Simulation summary

We ran ωB97X-D3(BJ) on the reactant complex of the gas-phase protolysis Cu(iPr-amd) + HN(CH3)2 → Cu(N(CH3)2) + HiPr-amd (singlet; HiPr-amd: N,N'-diisopropylacetamidine, iPr-amd: N,N'-diisopropylacetamidinate) and found that its distance between the H and N atoms that become bonded in the reaction is 3.93 Å and its Mayer bond order of the new H–N bond made by the reaction is 0.00. When the product complex (PC) of the gas-phase protolysis reaction Ta(N(CH3)2)5 + HI → Ta(N(CH3)2)4I + HN(CH3)2 (singlet) is calculated with ωB97X-D3(BJ), the distance between the H and N atoms that become bonded in the reaction is 1.02 Å and the Mayer bond order of the new H–N bond made by the reaction is 0.93. When the transition state of the gas-phase reaction Mo(MeCp)(CO)(NO) + SiH3NHSiH3 → MoH(N(SiH3)2)(MeCp)(CO)(NO) (singlet path; second reactant: a molecular model of an imide bridge; surface modeled: silicon nitride) is calculated with ωB97X-D3(BJ), the d(H–N) of the breaking bond is 1.51 Å, the H-N Mayer bond order (breaking bond) is 0.19, the r(Mo–H) for the bond being formed is 1.72 Å, the Mayer bond order of the incipient Mo···H bond is 0.54, the r(Mo–N) for the bond being formed is 2.18 Å and the Mayer bond order of the incipient Mo···N bond is 0.51. We ran ωB97X-D3(BJ) on the transition state of the gas-phase protolysis V(N(CH3)2)4 + HCOOH → V(N(CH3)2)3(HCOO) + HN(CH3)2 (doublet path) and found that its r(H–N) for the bond being formed is 1.48 Å and its Mayer bond order of the incipient H···N bond is 0.24. We ran ωB97X-D3(BJ) on the reactant complex of the gas-phase protolysis Nb((CH3)3CN)(N(CH3)2)3 + CH3CH(CH3)OH → Nb(CH3CH(CH3)O)((CH3)3CN)(N(CH3)2)2 + HN(CH3)2 (singlet) and found that its distance between the H and N atoms that become bonded in the reaction is 2.06 Å and its Mayer bond order of the new H–N bond made by the reaction is 0.03.